## MgSeO4 (space group No. 63)
r2SCAN results
electrons' distance to the next band at their edge: 1.20 eV
holes' least distance to the next band, among the states near their edge: 0.11 eV
hole mass in the lightest direction: 1.10 mₑ
hole mass in the heaviest direction: 11.54 mₑ
distance from the holes' edge to the other spin's: 0.00 eV
holes' distance to the next band at their edge: 0.65 eV

## LuAg (space group Pm-3m)
r2SCAN results
bulk modulus: 80 GPa

## La2Au (space group Pnma), (012) surface
r2SCAN results
surface energy: 0.9 J/m²

## V9Sc7O24 (space group No. 1), (11-3) facet, on: anion, u: V 4
r2SCAN+U with 4 eV on V results
adsorption energy of H on an anion: -0.77 eV

## LaNaSe2 (space group No. 166)
r2SCAN+rVV10 results
density: 4.74 g/cm³
energy above competing phases: -46 meV/atom
cohesive energy: 4.70 eV/atom

## Sr4BaO5 (space group No. 12)
the study of doping limits (r2SCAN, against HSE06's band edges) results
n-type doping limit below the conduction-band bottom: -0.12 eV
p-type doping limit above the valence-band top: 0.39 eV

## Ta11BiCa8O38 (space group No. 3), (111) facet
r2SCAN results
remark: may be polar
surface energy: 1.1 J/m²

## TaInO3 (space group No. 12)
r2SCAN results
volume: 17 Å³ per atom